formula & symmetry & theory & remark & ΔE$_{mix}$ vs. P4/mmm InSc$_3$Ag$_2$ and P4/mmm InTi$_3$Ag$_2$ [meV/atom] \\
\hline
Ag$_4$Ti$_5$ScIn$_2$ & I4/mmm & PBEsol & doubtful: the cell and its end members may not have kept one structure & 21.33 \\
Ag$_4$TiSc$_5$In$_2$ & I4/mmm & PBEsol & doubtful: the cell and its end members may not have kept one structure & 26.66 \\